Computed values

Cd8S7O [P3m1] / vdW-DF3-opt2 (remark: doubtful: it includes the strain energy of another functional's geometry) / CdS–CdO mixing energy (P63mc endmembers as reference) 18.91 meV/atom
Cd3HgSSe3 [Pm] / r2SCAN / E_form -0.63 eV atom⁻¹
ScAgAlSn [Pmmm], on the lattice of ScAgGaSn / PBEsol / lowest Γ-point phonon frequency excluding acoustic modes (imaginary reported as negative) 66.81 cm⁻¹ / electron-phonon mass enhancement parameter λ 0.265 / electron mean free path λ (300 K) 13.16 nm
ε-indium monoselenide [P-6m2], -3% uniaxial strain along [0001], other dimensions held / rev-vdW-DF2 / energy difference ΔE with respect to the unstrained lattice 3.217 meV/atom / axial stress under uniaxial loading (tensile positive) -1.202 GPa